Calculated properties

Compound  Symmetry  Functional  Remark  Formation energy referenced to the Pm-3m phases of LaSn3 and LaPb3 [meV atom⁻¹]
LaPb2Sn  P4/mmm  vdW-DF  doubtful: it includes the strain energy of another functional's geometry  3.175